We ran GGA-PBEsol on a (11-20) slab of NbAlMo [P3m1, #156] (6.8 Å thick film) and found that its density of states within about 0.2 eV of the Fermi level is 0.831 states/eV per atom.

When TiTa₂W₃ [P2/m, #10] is calculated with GGA-PBE, the density of states within about 0.2 eV of the Fermi level is 0.995 states/eV per atom.

We ran GGA-PBE on a (100) slab of ordered TiSe₀.₅S₀.₅ [Imm2, #44] (10.0 Å thick film) and found that its density of states within about 0.2 eV of the Fermi level is 0.771 states/eV per atom.

When a (010) slab of GdScSi₂ [Amm2, #38] (8.3 Å thick film) is calculated with GGA-PBE, the density of states within about 0.2 eV of the Fermi level is 0.956 states/eV per atom, the spin polarisation near the Fermi level is -21.01 % and the largest spin moment on one atom is 7.036 μB.

We ran LDA on a (001) slab of γ-TiCu (11.8 Å thick film) and found that its density of states within about 0.2 eV of the Fermi level is 1.137 states/eV per atom.

We ran GGA-PBE on a (0001) surface slab of Co (cobalt) (thickness of about 14 Å, with substitution of the outermost Co by Fe) and found that its density of states within about 0.2 eV of the Fermi level is 1.207 states/eV per atom, its spin polarisation near the Fermi level is -68.27 % and its largest spin moment on one atom is 2.578 μB.

We ran GGA-PBEsol on a (001) slab of Ni (nickel) [Fm-3m, #225] (8.7 Å thick film) and found that its density of states within about 0.2 eV of the Fermi level is 1.667 states/eV per atom, its spin polarisation near the Fermi level is -80.38 % and its largest spin moment on one atom is 0.783 μB.

We ran revPBE on the (11-20) surface of VSnH [P-6m2] (6.5 Å film) and found that its density of states within about 0.2 eV of the Fermi level is 0.735 states/eV per atom.